Simulation summary

[optB88-vdW//rev-vdW-DF2] dissociation of adsorbed Al(C2H5)F into adsorbed AlF and C2H5 on the Al-terminated RuAl(100) surface (remark: the same calculation in rev-vdW-DF2 missed its lab check): energy barrier for the surface reaction from the adsorbed initial state = 0.47 eV
[scalar-relativistic Hartree-Fock] isolated neutral He–Cr diatomic system, most stable electronic state found, E = 0 for the dissociated atoms (remark: not checked against measurements): two-body interaction energy at 0.05 Å separation = 9670.7 eV, two-body interaction energy at 0.07 Å separation = 6131.9 eV, two-body interaction energy at 0.1 Å separation = 3636.7 eV, two-body interaction energy at 0.125 Å separation = 2570.1 eV, two-body interaction energy at 0.15 Å separation = 1912.4 eV, two-body interaction energy at 0.2 Å separation = 1158.7 eV
[scalar-relativistic CCSD(T)] an isolated pair of neutral Mo and Ag atoms, lowest electronic state found, relative to the separate atoms (remark: not checked against measurements): two-body interaction energy at 0.4 Å separation = 5476.6 eV, two-body interaction energy at 0.5 Å separation = 2849.1 eV, two-body interaction energy at 0.6 Å separation = 1634.5 eV, two-body interaction energy at 0.7 Å separation = 963.1 eV, two-body interaction energy at 0.8 Å separation = 562.0 eV, two-body interaction energy at 0.9 Å separation = 334.9 eV
[optB86b-vdW on r2SCAN geometries] AlNi (space group Pm-3m, No. 221), vacancy-assisted Ag migration, substitutional on the Ni site, paired with V_Ni (remark: the same calculation in r2SCAN missed its lab check; an upper bound): activation energy of diffusion at a fixed vacancy concentration = 2.41 eV
[r2SCAN ΔSCF on r2SCAN+rVV10 geometries] dehydrated amorphous SiO2 surface exposing strained silicon atoms and bearing 1.4 free OH groups per square nanometer, Mg atom (in C5H5Mg; bonded to 5 C, and to O of the surface) of reacted MgCp2 (split into C5H5Mg (on O) and C5H5 (on Si)), 0.69 nm⁻² coverage (remark: its lab check passed, but had no case like this; one small patch, and a learned potential made the glass; the surface is metastable, as it has a lower form; its calibration, in a metal, may not carry over; other products may be lower): Mg 2p3/2 BE (vs. E_vac of the adsorbate-free surface, one-point calibration to experiment) = 57.08 eV
[r2SCAN ΔSCF on r2SCAN+rVV10 geometries] Ru(0001) surface with a 1/4 ML p(2×2) oxygen adlayer in hcp hollow sites, surface Ru atom (bonded to O and 9 Ru, and to C of the adsorbate; 1.0 Å below the adsorbate-free surface's top heavy atom; one of 2 alike) beside the adsorbed product of the step ZnEt2 → ZnEt* + Et*, 0.99 nm⁻² coverage (remark: its lab check passed, but had no case like this; the product may have lower forms): Fermi-referenced Ru 3d5/2 XPS binding energy calibrated to a single measured peak = 280.20 eV, Ru 3d5/2 binding energy shift relative to the substrate peak = 0.20 eV, ΔBE_initial(Ru 3d5/2) vs. substrate peak = 0.20 eV, final-state (screening) contribution to the Ru 3d5/2 binding energy shift from the substrate line = 0.00 eV
[r2SCAN-D4//ωB97X-D3(BJ)] TaCl⁺ + H + 2e⁻ channel in electron ionization of gaseous TaHCl (remark: not checked against measurements; a ground state's spin is unsure): Eth (thermochemical, 0 K) = 10.32 eV
[a collision-limit estimate on ωB97M-V//PBE0-D3(BJ)] gas-phase reaction BH2(OMe) → BH(OMe) + H (remark: not checked against measurements): log10 of an upper bound on the high-pressure rate constant in s⁻¹ at 200 °C = -31.7, log10 of an upper bound on the high-pressure rate constant in s⁻¹ at 300 °C = -23.2, log10 of an upper bound on the high-pressure rate constant in s⁻¹ at 400 °C = -17.2
[HSE06 on r2SCAN geometries] amorphous InGaZnO4 of low density (5.24 g/cm³), O atom (bonded to 2 In, 1 Ga and 1 Zn; 3.50 Å from the defect) at interstitial H (charge -1; as a hydroxyl; nearest metals Zn at 2.6 Å, In at 2.7 Å, In at 2.7 Å, Ga at 3.0 Å and Ga at 3.3 Å) (remark: such values missed their lab check; a learned potential made the glass; metals trap two of the electrons, and in HSE06 such forms are almost never as stable as charge +1; includes a lasting rearrangement of the glass): ¹⁷O QCC (C_Q) = 3.29 MHz
[HSE06 (partly with r2SCAN force constants) + T-matrix and Boltzmann transport] c-BN, Y_B center, charge state 0, 1×10²⁰ defects per cm³ (remark: the same calculation in r2SCAN missed its lab check; from a small supercell, whose images affect the defect strongly): lattice thermal conductivity κL at 200 K = 345 W/m·K, lattice thermal conductivity κL at 400 K = 273 W/m·K, lattice thermal conductivity κL at 600 K = 245 W/m·K
[optB88-vdW//r2SCAN+rVV10] amorphous TiO2 with 4.1 OH per nm², reaction AcOH → OAc* + H* (by O-H scission; AcOH = acetic acid), 1.46 nm² cell (remark: r2SCAN+rVV10 missed its lab check on barriers; one patch of a glass that a learned potential made): reaction barrier from the adsorbed state = 0.23 eV, transition-state energy referenced to the reactants at infinite separation = -1.05 eV
[DLPNO-CCSD(T)/CBS//B3LYP-D4 plus ωB97M-V/SMD solvation] the aqueous cleavage of the Si-H bond of Si(SiH3)F2-H (a cluster model of silicon) by HF2⁻, 3 further explicit waters, etchant at 1 mol/L, associative path (remark: this method missed its lab check): ΔG(separated reactants → reactant complex) at 25 °C = 18.6 kJ mol⁻¹, Gibbs free energy of the first transition state (Si-F bond formation) relative to the separated reactants at 25 °C = 19.1 kJ mol⁻¹, Gibbs energy change from the separated reactants to the first intermediate (adduct) at 25 °C = -1.0 kJ mol⁻¹, G_rel of the second TS (H transfer and Si–F bond formation, 25 °C, zero at the isolated reactants) = 41.8 kJ mol⁻¹, ΔG(separated reactants → adduct Int2) at 25 °C = 40.1 kJ mol⁻¹, Gibbs energy of the third transition state relative to the separated reactants (Si-H breaks and H transfer, 25 °C) = 43.2 kJ/mol